Calculated properties

Compound; Symmetry; System; Theory; Remark; Result; measured
WTiN; Pmn21; -; PBEsol; -; ΔHf -0.98 eV atom⁻¹; -
Ta2RuCN2; Cm; -; MACE-MPA-0 (machine-learned potential); -; atomic volume 11.4 Å³/atom; -
Ag2 Ge1 Si1 Sr2; Pmm2, #25; -; PBEsol; -; "ρ_calc 5.796 g cm⁻³; average nearest-neighbor distance ⟨dNN⟩ 2.834 Å; unit-cell edge length a 3.879 Å; b 4.577 Å; c-axis length 7.935 Å; ⟨dNN⟩ (Ag site, 3-fold coordination) 2.644 Å"; -
Al3 Co1 Ir1 Ni1; P3m1, #156; -; PBEsol; -; "directionally averaged resistivity–mean free path product 10.73 10⁻¹⁶ Ω m²; in-plane ρ0 × λ (⊥ c) 10.66 10⁻¹⁶ Ω m²; out-of-plane (c-axis) ρλ product 10.89 10⁻¹⁶ Ω m²"; -
As1 B2 Sb1; P-4m2, #115; -; PBE; -; hole conductivity effective mass (directional harmonic mean) 0.217 m_e; -
Al5 N1 P4; Imm2, #44; ε_[010] = -1.6%, uniaxial; PBE; -; "longest N–X distance (X = first-shell neighbor) 2.118 Å; average transverse strain 0.451 %"; -
Bi5 Ga6 Sb1; Cm, #8; ε_[010] = -4.5%, uniaxial; PBEsol; -; "electronic DOS in a window of about ±0.4 eV centered on the Fermi energy 0.102 states/eV per atom; stress along the uniaxial loading direction (positive for tension) -2.837 GPa"; -
LiHS; Pmc21; -2% uniaxial strain along [010]; PBEsol; -; "lowest zone-center optical phonon frequency (negative if imaginary) 35.09 cm^-1; ⟨ε∞⟩ 3.321; n∞ (orientational average) 1.823"; -
Mg2 O3 Zn1; C2/m, #12; -; SevenNet-0 (machine-learned potential); -; atomic volume 9.8 Å³/atom; -
V2S5 (vanadium pentasulfide); Cmmm, #65; P2/m starting geometry; PBE; -; "ρ_calc 2.813 g cm⁻³; average nearest-neighbor distance ⟨dNN⟩ 2.274 Å; unit-cell edge length a 4.628 Å; b 14.79 Å; c-axis length 4.525 Å; minimum distance from V to any other atom 2.215 Å"; V2S5 (phase not stated): density = 3 g/cm³ (288 to 298 K)
ordered MnS0.5Te0.5; Cm, #8; -; r2SCAN; doubtful: it includes the strain energy of another functional's geometry; ΔHf -0.70 eV atom⁻¹; -
ordered Cd0.5Hg0.5Te; P-4m2, #115; -; Stillinger-Weber (force field); without LO-TO splitting; highest Γ-point phonon frequency 194 cm^-1; -